process HCl + Ti(NH2)3(NHTi(NH2)3) → TiCl(NH2)3 + Ti(NH2)4 in the aqueous phase, 1 mol dm⁻³ in pure water, undissociated forms, no explicit solvent
functional: r2SCAN-D4/SMD//B3LYP-D4
remark: checked against only a few measurements
Gibbs energy of reaction at 25 °C: -90.9 kJ/mol

formation of Si(OH)(NH2)(SiH3)(OSiH3) and H2O from Si(OH)(NH2)(SiH3)2 and H2O2 in aqueous solution, 1 mol dm⁻³ in pure water, undissociated forms, no explicit solvent
functional: LC-ωPBE-D3(BJ)/SMD//B3LYP-D4
remark: checked against only a few measurements
Gibbs energy of reaction at 25 °C: -527.5 kJ/mol

the aqueous reaction SiF2(SiH3)2 + NH3 → SiF2(NH2)(SiH3) + SiH4, undissociated molecules at 1 mol/L in pure water, no explicit solvent
functional: DLPNO-CCSD(T)/CBS//B3LYP-D4 plus ωB97M-V/SMD solvation
remark: checked against only a few measurements
Gibbs energy of reaction at 25 °C: -89.4 kJ/mol

process HCl + Hf(NH2)3(NHHf(NH2)3) → HfCl(NH2)3 + Hf(NH2)4 in the aqueous phase, 1 mol dm⁻³ in pure water, undissociated forms, no explicit solvent
functional: r2SCAN-D4/SMD//B3LYP-D4
remark: checked against only a few measurements
Gibbs energy of reaction at 25 °C: -112.2 kJ/mol

the aqueous reaction HF + Si(OH)3(OP(O)(OH)2) → P(O)F(OH)2 + Si(OH)4, undissociated molecules at 1 mol/L in pure water, no explicit solvent
functional: ωB97M-V/SMD//B3LYP-D4
remark: checked against only a few measurements; the continuum hydrates HF too weakly
Gibbs energy of reaction at 25 °C: -16.0 kJ/mol
electronic energy of reaction: -3.5 kJ/mol

the aqueous reaction Si(CH3)(OSiH3)3 + NH3 → Si(CH3)(NH2)(OSiH3)2 + SiH3(OH), undissociated molecules at 1 mol/L in pure water, no explicit solvent
functional: DLPNO-CCSD(T)/CBS//B3LYP-D4 plus ωB97M-V/SMD solvation
remark: checked against only a few measurements
Gibbs energy of reaction at 25 °C: 56.8 kJ/mol

formation of CH3COOH and GeH(SiH3)2(OGeH3) from CH3C(O)OOH and GeH(GeH3)(SiH3)2 in aqueous solution, 1 mol dm⁻³ in pure water, undissociated forms, no explicit solvent
functional: PBE0-D3(BJ)/SMD//B3LYP-D4
remark: checked against only a few measurements
Gibbs energy of reaction at 25 °C: -314.9 kJ/mol

aqueous conversion of Si(NH2)3(NHSiF3) and H3PO4 into SiF3(NH2) and Si(NH2)3(OP(O)(OH)2), 1 mol dm⁻³ in pure water, undissociated forms, no explicit solvent
functional: DLPNO-CCSD(T)/CBS//B3LYP-D4 plus ωB97M-V/SMD solvation
remark: checked against only a few measurements
Gibbs energy of reaction at 25 °C: -73.6 kJ/mol

the aqueous reaction HCl + Sc(OH)2(NHSc(OH)2(H2O))(H2O) → Sc(OH)2(NH2)(H2O) + ScCl(OH)2(H2O), undissociated molecules at 1 mol/L in pure water, no explicit solvent
functional: ωB97M-V/C-PCM//B3LYP-D4
remark: checked against only a few measurements
Gibbs energy of reaction at 25 °C: -115.3 kJ/mol

aqueous reaction H3PO4 + Y(OH)2(OYCl2(H2O))(H2O) → YCl2(OP(O)(OH)2)(H2O) + Y(OH)3(H2O), 1 mol dm⁻³ in pure water, undissociated forms, no explicit solvent
functional: PBE0-D3(BJ)/SMD//B3LYP-D4
remark: checked against only a few measurements
Gibbs energy of reaction at 25 °C: -3.9 kJ/mol

formation of CH3COOH and Si(OH)(PH2)(SiH3)(OSiH3) from CH3C(O)OOH and Si(OH)(PH2)(SiH3)2 in aqueous solution, 1 mol dm⁻³ in pure water, undissociated forms, no explicit solvent
functional: r2SCAN-D4/SMD//B3LYP-D4
remark: checked against only a few measurements
Gibbs energy of reaction at 25 °C: -506.5 kJ/mol

formation of SiH3(CH3) and Si(OH)3(CH2SiH3) from H2O and Si(OH)2(CH2SiH3)2 in aqueous solution, 1 mol dm⁻³ in pure water, undissociated forms, no explicit solvent
functional: DLPNO-CCSD(T)/CBS//B3LYP-D4 plus ωB97M-V/SMD solvation
remark: checked against only a few measurements
Gibbs energy of reaction at 25 °C: -97.0 kJ/mol

formation of Si(OH)3(SiH3) and SiH4 from H2O and Si(OH)2(SiH3)2 in aqueous solution, 1 mol dm⁻³ in pure water, undissociated forms, no explicit solvent
functional: ωB97M-V/SMD//B3LYP-D4
remark: checked against only a few measurements
Gibbs energy of reaction at 25 °C: -127.6 kJ/mol
electronic energy of reaction: -112.7 kJ/mol

aqueous conversion of H3PO4 and Si(OH)2(OSiH3)2 into H2O and Si(OH)(OSiH3)2(OP(O)(OH)2), 1 mol dm⁻³ in pure water, undissociated forms, no explicit solvent
functional: LC-ωPBE-D3(BJ)/SMD//B3LYP-D4
remark: checked against only a few measurements
Gibbs energy of reaction at 25 °C: -0.8 kJ/mol

aqueous reaction H3PO4 + Zn(OH)(OZn(OH)(H2O)2)(H2O)2 → Zn(OH)(OP(O)(OH)2)(H2O)2 + Zn(OH)2(H2O)2, 1 mol dm⁻³ in pure water, undissociated forms, no explicit solvent
functional: ωB97M-V/C-PCM//B3LYP-D4
remark: checked against only a few measurements
Gibbs energy of reaction at 25 °C: 18.3 kJ/mol

process HBr + Ti(OH)3(OTi(OH)3) → TiBr(OH)3 + Ti(OH)4 in the aqueous phase, 1 mol dm⁻³ in pure water, undissociated forms, no explicit solvent
functional: PBE0-D3(BJ)/SMD//B3LYP-D4
remark: checked against only a few measurements
Gibbs energy of reaction at 25 °C: -27.1 kJ/mol